formula  space group  case  experiment  method  remark  result
Ga2SiTe  I-42d, no. 122  -  -  r²SCANh  -  calculated smallest direct gap 1.66 eV; crystal density 4.77 g cm⁻³; energy above the convex hull of competing phases 22 meV/atom
Sr3La(CN2)2F5  Cm  (22-1) surface  -  r²SCAN+rVV10  -  specific surface energy 0.88 J m⁻²
GdZn  Pm-3m  -  saturation moment per atom 3.35 μB (CsCl type)  DFT-r2SCAN  -  net spin moment 3.87 μ_B/atom
CaCoSi2O6  C2/c  -  -  Boltzmann equation in the hybrid HSE06  without scattering by spins  ratio of maximum to minimum directional lattice thermal conductivity at room temperature from the Boltzmann transport equation with HSE06 1.84; lattice thermal conductivity along the least conductive direction at room temperature (BTE, HSE06) 4.73 W/m·K; κl,avg (HSE06, T = 300 K) 6.21 W/m·K